Pb₂ClF₅ (space group No. 107) / r2SCAN meta-GGA / formation energy -2.06 eV per atom
ordered ZrTiSi₀.₅Ge₀.₅ (space group No. 74) / HSE06 hybrid DFT / longitudinal speed of sound in a polycrystal 6.286 km/s / transverse speed of sound in a polycrystal 3.425 km/s / elastic Debye temperature 436.1 K
ordered PbSe₀.₂₅Te₀.₇₅ (space group No. 65) / r2SCAN meta-GGA / formation energy -0.54 eV per atom
ordered TiPtNiIn₀.₅Al₀.₅ (space group No. 115) / DFT (PBEsol) / formation energy -0.68 eV per atom